Simulation summary

1. Ag8 Ta1 Zr1 in Cmmm: r²SCAN density 10.62 g cm⁻³, average nearest-neighbor distance 2.898 Å, cell length a 4.110 Å, length of lattice vector b 21.14 Å, c-axis length 4.086 Å, average distance from the Ag site to its 12 nearest neighbors 2.921 Å
2. HgTe in P63/mmc, at 0.5 GPa: HSE06 (remark: doubtful: it relaxed to a cell whose proportions differ from the given one's by over 8%) calculated band gap Eg 0.00 eV [experiment: HgTe (F-43m) at ambient pressure: band gap = 0.0 eV (300 K)]